transition-state theory on r²SCAN+rVV10 (no better than guessing on published processes) run on clean Ru(0001) vs. amorphous SiO2 with 4.1 OH/nm², initial uptake of tricarbonyl(trimethylenemethane)ruthenium after the inhibitor 1-hexyne (100 Pa; a full layer wherever it stays), precursor partial pressure 10 Pa (remark: this method missed its lab check on sticking probabilities; first steps on ideal surfaces, not a film's selectivity; one patch of a glass that a learned potential made; the limits are for a further step that takes 1 s or no time; the reference surface relaxed to a lower form; the slab has a lower form; this approach missed its lab check on selectivity; uptake on Ru(0001) may be too low) finished: lower limit of log10 of the uptake rate on Ru(0001) over that on SiO2 (250 °C) = -71.6, lower limit of log10 of the uptake rate on Ru(0001) over that on SiO2 (350 °C) = -60.0, upper limit of log10 of the uptake rate on Ru(0001) over that on SiO2 (250 °C) = -70.1, upper limit of log10 of the uptake rate on Ru(0001) over that on SiO2 (350 °C) = -56.7